First-principles data

## W [Im-3m], ordered alloy with Te on 1 of 16 W sites, neutral W15Te cell of symmetry Pm-3m, in tension along [100], other stresses relaxed
r²SCAN results
d(W–W) (most elongated W–W bond, tensile strain ε = 12.5%): 3.686 Å
d(W–W) (most elongated W–W bond, tensile strain ε = 15%): 3.783 Å
d(W–W) (most elongated W–W bond, tensile strain ε = 16.2%): 3.830 Å
d(W–W) (most elongated W–W bond, tensile strain ε = 17.5%): 3.870 Å